{"formula": "trigonal BaPb2Te3 (barium lead telluride)", "sg": "P-3m1, no. 164", "case": "biaxially strained by -1% in the (0001) plane", "xc": "HSE06", "a-axis length [Å]": 4.681, "unit-cell edge length c [Å]": 11.72, "density [g/cm³]": 6.974, "mean NN distance [Å]": 3.308, "minimum first-shell distance around Pb [Å]": 3.278, "distance from lead to the furthest atom in its first coordination sphere [Å]": 3.280}
{"formula": "Ga5Al3Te3Se5", "sg": "P3m1", "case": "at 1 GPa", "xc": "M06-SX", "theoretical minimum direct energy gap [eV]": 1.540}
{"formula": "Sc2TaC2", "sg": "C2/c", "xc": "r2SCAN+SOC", "average DOS within approximately ±0.2 eV of the Fermi level [states/eV per atom]": 0.356}
{"formula": "Fe2ZnSn4", "sg": "R-3m", "xc": "PBEsol", "remark": "not the ground state", "average DOS within approximately ±0.2 eV of the Fermi level [states/eV per atom]": 0.935, "electron spin polarization in an energy window around E_F [%]": -53.68, "max. atomic spin moment m_s [μ_B]": 1.127}
{"formula": "monoclinic CdAu2SiS3Te", "sg": "Cm, no. 8", "xc": "r2SCAN", "volume per atom [Å3/atom]": 24}
{"formula": "trigonal Y-Pt-Cd compound Y3PtCd2", "sg": "P-3m1, no. 164", "xc": "PBEsol", "E_f [eV/atom]": -0.6}
{"formula": "tetragonal VNi2Si3 (vanadium nickel silicide)", "sg": "I-42d, no. 122", "xc": "LDA", "remark": "doubtful: it includes the strain energy of another functional's geometry", "relative energy vs. P-4m2 ordering [meV/atom]": 2.412}
{"formula": "Sn4Se3Te", "case": "sheet", "xc": "SCAN+rVV10", "IP [eV]": 4.5}
{"formula": "rhombohedral La2NiZrO6 (lanthanum nickel zirconium oxide)", "sg": "R-3, no. 148", "case": "using the La2NiTiO6 cell parameters", "xc": "HSEsol", "net magnetization [Bohr magnetons per atom]": 0.2}
{"formula": "tetragonal Ta-Nb-Ru compound Ta3NbRu4", "sg": "I4/mmm, no. 139", "case": "uniaxially strained by +1.6% along [110], zero transverse strain", "xc": "rev-vdW-DF2", "theoretical band-gap energy [eV]": 0.0}
{"formula": "tetragonal SmMn2Ge2 (samarium manganese germanide)", "sg": "I4/mmm, no. 139", "xc": "PBEsol+DMFT", "max. long-lived d moment (PM state) [μ_B]": 2.283, "max. instantaneous d moment [μ_B]": 2.842}
{"formula": "monoclinic Ru-Ni-Co compound RuNiCo4", "sg": "C2/m, no. 12", "xc": "LDA", "average DOS within approximately ±0.2 eV of the Fermi level [states/eV per atom]": 1.813, "electron spin polarization in an energy window around E_F [%]": -37.01, "max. atomic spin moment m_s [μ_B]": 1.654}
{"formula": "trigonal Pt-Ni-Cu-Al compound PtNiCu2Al6", "sg": "P3m1, no. 156", "case": "biaxially strained by -0.5% in the (0001) plane", "xc": "r2SCAN", "a-axis length [Å]": 4.115, "unit-cell edge length c [Å]": 9.939, "density [g/cm³]": 6.183, "mean NN distance [Å]": 2.435, "minimum first-shell distance around Pt [Å]": 2.483, "distance from platinum to the furthest atom in its first coordination sphere [Å]": 2.851}
{"formula": "tetragonal AgCu2BiF8 (silver copper bismuth fluoride)", "sg": "I-4, no. 82", "case": "-2.4% strain applied along the [110] axis", "xc": "r2SCAN", "volume per atom [Å3/atom]": 13}
{"formula": "Ag2CdSnSe4", "sg": "I-4", "xc": "PET-OMat-S (machine-learned potential)", "relative energy vs. I-42m ordering [meV/atom]": -5.060}
{"formula": "hexagonal LuAuSi (lutetium gold silicide)", "sg": "P-6m2, no. 187", "case": "uniaxially strained by +2.25% along [0001], zero transverse strain", "xc": "r2SCAN", "mean NN distance [Å]": 2.660, "minimum first-shell distance around Lu [Å]": 2.942, "distance from lutetium to the furthest atom in its first coordination sphere [Å]": 3.683}